DFT results

Within r2SCAN molecular dynamics, one impact of a neutral 50 eV Ar atom on bare α-quartz SiO2(0001) with surface bonds closed into ≡Si–O–Si≡ bridges (incident along the normal, on a line that passes 1.66 Å from O at the top and 1.59 Å from O 0.2 Å below the top, slab at 0 K, depths below the host's highest atom, negative above it) (remark: the total energy wasn't well conserved; one trajectory, not a mean) is found to have a ΔE_pot at 28.4 fs of 7.14 eV, a ΔE_pot at 33.5 fs of 8.79 eV, a ΔE_pot at 44.2 fs of 20.54 eV, a ΔE_pot at 51.6 fs of 20.06 eV, a ΔE_pot at 177.1 fs of 21.37 eV and a ΔE_pot at 382.2 fs of 11.67 eV.
Within r2SCAN molecular dynamics, the recoil ejection of Br from the surface of reconstructed clean monoclinic HfO2(001) after O → 2 Br replacement at a density of 0.9 per nm² (kick along the outward normal to the Br atom, which has 1 Br-Hf bond to the surface and is outermost, 1.06 nm² cell at 0 K, one trajectory after a recoil of 6.005 eV) (remark: the fragment may still share charge with the slab where its flight was stopped) is found to have a ΔE_pot at 138.26 fs of 4.57 eV.
The recoil ejection of AlF from the surface of F-modified α-Al2O3(0001) (O → 2 F, 10.2 nm⁻², from the bare surface) (kick along the outward normal to the group AlF as a whole with ligands that it shared with its neighbours, which has 1 Al-O, 3 Al-F and 1 F-Al bonds to the surface and whose Al lies 2.74 Å below the highest atom, 1.37 nm² cell at 0 K, one trajectory after a recoil of 19.17 eV) was studied in r2SCAN molecular dynamics, where its ΔE_pot at 6.04 fs equals 1.95 eV, its ΔE_pot at 12.22 fs equals 4.36 eV, its ΔE_pot at 18.79 fs equals 6.53 eV, its ΔE_pot at 26.94 fs equals 7.59 eV, its ΔE_pot at 37.43 fs equals 7.54 eV and its ΔE_pot at 51.76 fs equals 7.46 eV.
Within r2SCAN molecular dynamics, the recoil ejection of SiBr from the surface of Si(100)-(2×1), with one H on each dimer atom, then modified (H replaced by Br: 3.4 per nm²) (kick along the outward normal to the group SiBr as a whole, which has 3 Si-Si bonds to the surface and whose Si lies 2.07 Å below the highest atom, 1.18 nm² cell at 0 K, one trajectory after a recoil of 19.03 eV) is found to have a ΔE_pot at 72.38 fs of 8.41 eV, a ΔE_pot at 84.34 fs of 9.27 eV, a ΔE_pot at 96.88 fs of 9.86 eV, a ΔE_pot at 109.93 fs of 10.24 eV and a ΔE_pot at 123.13 fs of 10.33 eV.
Within r2SCAN molecular dynamics, the recoil ejection of H from the surface of Si0.5Ge0.5(100) with OH on each dimer's Si and H on its Ge, alternating sides along the row (kick along the outward normal to the H atom, which has 1 H-Ge bond to the surface and lies 0.64 Å below the highest atom, 1.22 nm² cell at 0 K, one trajectory after a recoil of 3.315 eV) is found to have a ΔE_pot at 2.26 fs of 0.99 eV, a ΔE_pot at 5.22 fs of 2.21 eV, a ΔE_pot at 9.55 fs of 2.76 eV and a ΔE_pot at 15.58 fs of 2.99 eV.
Within r2SCAN molecular dynamics, the recoil ejection of SiCl from the surface of a-Si3N4 with NH2 and NH (reconstructed) + 0.9 HCl nm⁻² (kick along the outward normal to the group SiCl as a whole, which has 3 Si-N bonds to the surface and whose Si lies 2.31 Å below the highest atom, 1.16 nm² cell at 0 K, one trajectory after a recoil of 31.97 eV) (remark: a learned potential made the glass) is found to have a ΔE_pot at 44.96 fs of 15.05 eV and a ΔE_pot at 52.57 fs of 15.71 eV.
Within r2SCAN molecular dynamics, the recoil ejection of MoS from the surface of initially bare Mo(100), then modified (added S: 7.6 per nm²) (kick along the outward normal to the group MoS as a whole with ligands that it shared with its neighbours, which has 9 Mo-Mo, 3 Mo-S and 4 S-Mo bonds to the surface and whose Mo lies 1.25 Å below the highest atom, 0.79 nm² cell at 0 K, one trajectory after a recoil of 10.25 eV) is found to have a ΔE_pot at 14.51 fs of 1.37 eV, a ΔE_pot at 29.52 fs of 3.34 eV, a ΔE_pot at 45.95 fs of 4.53 eV, a ΔE_pot at 64.47 fs of 5.80 eV, a ΔE_pot at 86.5 fs of 6.57 eV and a ΔE_pot at 111.7 fs of 7.19 eV.
Within r2SCAN molecular dynamics, the recoil ejection of CuCl from the surface of initially bare Cu(100), then modified (added Cl: 7.9 per nm²) (kick along the outward normal to the group CuCl as a whole with ligands that it shared with its neighbours, which has 8 Cu-Cu, 1 Cu-Cl and 3 Cl-Cu bonds to the surface and whose Cu lies 1.66 Å below the highest atom, 1.01 nm² cell at 0 K, one trajectory after a recoil of 6.533 eV) is found to have a ΔE_pot at 129.41 fs of 3.26 eV, a ΔE_pot at 154.88 fs of 3.54 eV, a ΔE_pot at 179.69 fs of 3.61 eV, a ΔE_pot at 212.71 fs of 4.37 eV and a ΔE_pot at 257.17 fs of 4.63 eV.